{"formula": "tetragonal Rh4ZrMg2Ge", "sg": "P4/mmm, tetragonal", "xc": "HSE", "elastic constant C33 [GPa]": 248.9, "elastic constant C44 [GPa]": 76.65, "Poisson's ratio (Hill average)": 0.307, "longitudinal speed of sound in a polycrystal [km/s]": 5.649, "transverse speed of sound in a polycrystal [km/s]": 2.983, "elastic Debye temperature [K]": 404.3}
{"formula": "Al3PAs2", "sg": "P3m1", "case": "+1% uniaxial strain along [1-100]", "xc": "HSE", "computed smallest direct gap [eV]": 2.960}
{"formula": "trigonal CaBa2Se3", "sg": "P-3m1, trigonal", "xc": "DFT-LDA", "lowest optical phonon at the zone centre (negative if imaginary) [cm⁻¹]": 67.46}
{"formula": "cubic CuNi7", "sg": "Fm-3m, cubic", "xc": "r²SCAN", "volume [Å³/atom]": 10.6}
{"formula": "trigonal Bi4SnS7", "sg": "P-3m1, trigonal", "xc": "DFT-LDA", "energy of formation [eV/atom]": -0.47}
{"formula": "tetragonal LaLiS2", "sg": "I4_1/amd, tetragonal", "case": "at the lattice parameters of LiYS2", "xc": "DFT-LDA", "computed band gap [eV]": 1.11}
{"formula": "rhombohedral PtV3Hf2", "sg": "R-3m, rhombohedral", "case": "+0.75% axial strain in the [0001] direction", "xc": "OFR2", "density of states within about 0.2 eV of the Fermi level [states/eV per atom]": 0.794, "energy relative to the unstrained cell [meV/atom]": 0.567, "uniaxial stress, positive in tension [GPa]": 1.778}
{"formula": "rhombohedral Cu3Rb2KAs2", "sg": "R-3m, rhombohedral", "xc": "HISS", "volume [Å³/atom]": 27.3}
{"formula": "HfTa2W3C6", "sg": "P4mm", "xc": "GGA-PBEsol", "lowest optical phonon at the zone centre (negative if imaginary) [cm⁻¹]": 56.67}
{"formula": "trigonal PdFeRe", "sg": "P3m1, trigonal", "xc": "PET-OMat-S (machine-learned potential)", "remark": "not the ground state", "lowest optical phonon at the zone centre (negative if imaginary) [cm⁻¹]": 73.15}
{"formula": "YRuAl", "sg": "P-6m2", "xc": "BEEF-vdW", "energy of formation [eV/atom]": -0.44}
{"formula": "orthorhombic In4P3Bi", "sg": "Amm2, orthorhombic", "case": "at the lattice parameters of In4As3Bi", "xc": "SOGGA", "lowest optical phonon at the zone centre (negative if imaginary) [cm⁻¹]": 21.38}
{"formula": "orthorhombic ZnBa2O3", "sg": "Immm, orthorhombic", "xc": "GGA-PBEsol", "lowest optical phonon at the zone centre (negative if imaginary) [cm⁻¹]": -114.8}
{"formula": "rhombohedral OsThH6", "sg": "R-3m, rhombohedral", "xc": "r²SCAN", "energy of formation [eV/atom]": -0.47}
{"formula": "tetragonal SnCuBaGe2", "sg": "I4mm, tetragonal", "xc": "r²SCAN", "energy of formation [eV/atom]": -0.37}
{"formula": "MnP-type NiGe", "case": "(010)-plane biaxial strain: +1.6%", "xc": "GGA-PBEsol", "remark": "without LO-TO splitting", "top optical phonon [cm-1]": 273}